Computed values

When Hf3ZrS5Se3 (Cm) is calculated with DFT (r2SCAN) (remark: doubtful: it includes the strain energy of another functional's geometry), the E_form is -1.72 eV per atom. We ran DFT (r2SCAN) on ordered Sn0.2Si0.8 (No. 5) (remark: doubtful: it includes the strain energy of another functional's geometry) and found that its E_form is 0.09 eV per atom.